At the r2SCAN+rVV10 level, an ultrathin sheet of V2MoO8 (space group Cm, #8) (2-layer-thick film) shows an effective mass of electrons of 1.08 m_e.
According to rev-vdW-DF2, an ultrathin sheet of MnSSe (space group P2/m, #10) (2-layer-thick film) has a total magnetic moment per atom of 0.89 μB per atom.
At the DFT-PBEsol level, Bi incorporated on the Ge sublattice (BiGe) in Si2CGe (space group P3m1, #156) (1 out of 9) shows a N(E) within ~0.4 eV of E_F of 0.288 states/eV per atom.
At the MACE-MPA-0 (machine-learned potential) level, the (100) AuCuSn8 surface (space group C222, #21) (slab thickness = 6.7 Å) shows a surface energy per unit area of 0.39 J/m².